Calculated properties

indium(III) nitride (P63/mmc) by MS2 (remark: doubtful: it includes the strain energy of another functional's geometry) => ΔE relative to the WZ phase 312.4 meV atom⁻¹
Mo2SeTe3 (P3m1) by PBE+D3(BJ) => theoretical E_g (direct) 0.921 eV
Al4S2SeTe (P3m1), 6 GPa by PBEsol+D3(BJ)+SOC => theoretical band gap 0.00 eV
rorisite (CaClF) by PBE0@PBE => theoretical band gap 8.20 eV